crystal & symmetry & theory & heat of formation [eV per atom] \\
\hline
Rh2Si3Se3 & R-3 & r²SCAN+rVV10 & -0.60 \\
CaMg$_2$Sb$_2$ (calcium magnesium antimonide) & P-3m1, trigonal & r2SCAN meta-GGA & -0.89 \\
CsAu intermetallic & Fm-3m, cubic & r2SCAN meta-GGA & -0.30 \\
TcOsGa$_2$AlGe & C2, monoclinic & r2SCAN meta-GGA & -0.31 \\